Calculated properties

With HSE06 ΔSCF on r2SCAN geometries, we obtain for an O atom (neighbours Ga at 1.82 Å (which has 4 O), Zn at 2.01 Å (4 O), In at 2.08 Å (4 O); 2.77 Å from the defect) at an O vacancy (charge +2; the missing O was bonded to 1 Ga and 3 Zn; nearest metals Ga at 2.1 Å, Zn at 2.2 Å, Zn at 2.3 Å, Zn at 2.7 Å and Zn at 3.2 Å) in amorphous mixed oxide of indium, gallium and zinc in the atomic proportions 2:1:2 (remark: not checked against measurements; a learned potential made the glass; includes a lasting rearrangement of the glass; without the cell's charged background, about 0.2 eV higher per unit of positive charge) a ΔE<sub>B</sub>(O 1s) with respect to the pristine-film O average of 0.60 eV.
With PBEsol ΔSCF on r2SCAN geometries, we obtain for the vacancy-vacancy pair (V<sub>O</sub>–V<sub>Mg</sub>) in periclase (MgO) (charge -2, atom: O with 5 Mg at 1.98 to 2.05 Å, 2.2 Å from the defect) (remark: such values missed their lab check) an E<sub>B</sub>(O 1s) − E<sub>B</sub>(O 1s, perfect crystal) of -1.40 eV.
With HSE06 ΔSCF on r2SCAN geometries, we obtain for an O atom (neighbours Ga at 1.98 Å (which has 6 O), Ga at 1.99 Å (4 O), In at 2.26 Å (5 O), In at 2.47 Å (5 O); 2.49 Å from the defect) at an O vacancy holding one H (charge -1; as H on metal; the missing O was bonded to 1 In, 1 Ga and 2 Zn; nearest metals Ga at 1.9 Å, In at 2.2 Å, Zn at 2.2 Å, Zn at 2.7 Å and Zn at 3.6 Å) in non-crystalline InGaZnO<sub>4</sub> formed by cooling at 270 kelvin per picosecond (remark: not checked against measurements; a learned potential made the glass; it may ionize in a larger cell; metals trap two of the electrons, and in HSE06 such forms are almost never as stable as charge +1; without the cell's charged background, about 0.2 eV higher per unit of positive charge) a ΔE<sub>B</sub>(O 1s) with respect to the pristine-film O average of -0.41 eV.
Calculations on an O atom (of a hydroxyl; neighbours Ga at 1.91 Å (which has 5 O), Ga at 2.03 Å (5 O), In at 2.63 Å (7 O); H at 0.985 Å; 0.99 Å from the defect) at interstitial H (charge -1; as a hydroxyl; nearest metals Ga at 2.5 Å, Ga at 2.5 Å, Ga at 2.5 Å, In at 2.5 Å and Ga at 3.1 Å) in a-InGaO (In:Ga = 1:1) with LAK ΔSCF on r2SCAN geometries (remark: a learned potential made the glass; metals trap two of the electrons, and in HSE06 such forms are almost never as stable as charge +1; includes a lasting rearrangement of the glass; without the cell's charged background, about 0.2 eV higher per unit of positive charge) yield a ΔE<sub>B</sub>(O 1s) with respect to the pristine-film O average of 1.19 eV.
Calculations on an O atom (bonded to C, and to Si of the surface; O-C 1.36 Å, O-surface Si 1.71 Å) of intact adsorbed Mo(CO)6 on clean (010) face of orthorhombic NiSi (Pnma, shortest axis b) (coverage 0.89 per nm²) with PBEsol ΔSCF on r2SCAN+rVV10 geometries (remark: not checked against measurements; the thin slab distorts; the surface is metastable, as it has a lower form; at best metastable, as a reacted form is lower; a bond of the surface opens) yield a shift in oxygen 1s binding energy, referred to the vacuum level by adding the adsorbate-free surface's work function, from that of oxygen bonded to carbon in molybdenum hexacarbonyl vapor of -3.50 eV.
With LAK ΔSCF on r2SCAN geometries, we obtain for the O atom (of those within 4 Å) whose 1s level changes most at interstitial H (charge -1) in a-GaZnO (Ga:Zn = 2:1) (remark: not checked against measurements; a learned potential made the glass; without the cell's charged background, about 0.2 eV higher per unit of positive charge; most sites include a lasting rearrangement of the glass; most sites probably have a lower form) an average O 1s chemical shift from the mean oxygen binding energy in the defect-free film (6 sites) of -0.28 eV, an O 1s core-level binding energy shift relative to the O average in the defect-free film (minimum over 6 sites) of -1.10 eV and an O 1s core-level binding energy shift relative to the O average in the defect-free film (maximum over 6 sites) of 0.33 eV.
With HSE06 ΔSCF on r2SCAN geometries, we obtain for Zn substituting for Y in cubic Y<sub>2</sub>O<sub>3</sub> in Ia-3 (charge -1, on the Y site with 6 O at 2.28 Å, atom: O with 3 Y at 2.22 to 2.29 Å and 1 Zn at 2.27 Å, 2.3 Å from the defect) (remark: such values missed their lab check) an E<sub>B</sub>(O 1s) − E<sub>B</sub>(O 1s, perfect crystal) of -0.66 eV.
Calculations on an O atom (neighbours Zn at 1.96 Å (which has 4 O), Zn at 2.00 Å (5 O), In at 2.16 Å (6 O), In at 2.18 Å (6 O)) in a-InZnO (In:Zn = 1:5) (defect-free, quenched sample 1) with LAK ΔSCF on r2SCAN geometries (remark: not checked against measurements; a learned potential made the glass) yield a ΔE<sub>B</sub>(O 1s) with respect to the pristine-film O average of -0.27 eV.